- ZnGeAs2(110) with a GaP(110) overlayer: r²SCAN+rVV10 (remark: not checked against measurements) valence-band offset (GaP minus ZnGeAs2) -0.56 eV, conduction-band offset (GaP minus ZnGeAs2) 0.62 eV
- P4/nmm NaMgAs(001) on I4/mmm Ca2ZnN2(001): r²SCAN+rVV10 work of separation W_sep 0.56 J m-2, minimum distance across the interface d_min 2.37 Å, interfacial dipole 0.28 eV
- NbAl3/SiGe(001): DFT-r2SCAN interface energy per unit area 1.22 J m-2
- Ir2Si/Si(110), with interfacial Al: DFT-r2SCAN interface energy per unit area -0.50 J m-2
- Hf3Si2/Si(001), with interfacial Te: DFT-r2SCAN interface energy per unit area 1.18 J m-2
- Er3Si5/InP(001): DFT-r2SCAN interface energy per unit area 0.03 J m-2
- ZrO2 with a crystalline Nb3ScN4 overlayer, with 7 O/nm² at the interface: DFT-r2SCAN (remark: a learned potential made the glass) work function of the separated electrode 5.361 eV
- RuAl(110) in contact with TiO2(110) (brookite structure): r²SCAN+rVV10 equilibrium interface separation deq 1.57 Å
- Co2AlSi2(01-11)/BaWO4(001) junction: r²SCAN+rVV10 (remark: this method failed a lab check: work of separation) work of separation W_sep 0.82 J m-2
- SrO2(001)/Y2Ge2O7(001) junction: r²SCAN+rVV10 minimum distance across the interface d_min 2.27 Å
- In substituting for Si at the NiSi(212)/Si(001) interface, areal density 1.69 × 10¹⁴ cm⁻²: DFT-r2SCAN (remark: the contact is strongly strained; an idealized interface; this method failed its lab check) energy difference ΔE (Si site in the bulk-like region of NiSi minus main interfacial site) 0.90 eV
- AlGaN2(100) [wurtzite (11-20)]/Ca3Ti2O7(110) junction: r²SCAN+rVV10 work of separation W_sep 2.57 J m-2, minimum distance across the interface d_min 1.75 Å, interfacial dipole 0.97 eV